Simulation summary

Crystal & System & Method & Pt–O_carboxyl bond distance [angstrom] & min. Pt–water bond length [angstrom] & Longest Pt–water bond distance [angstrom] \\
\hline
[Pt(C2HO4)(H2O)3]⁺ cation in water & square planar, singlet, ligand bound by 1 carboxyl O, protonated at carboxyl O; ligand, in any protonation state: oxalate & B3LYP-D4/C-PCM with no outer waters & 2.009 & 2.037 & 2.057 \\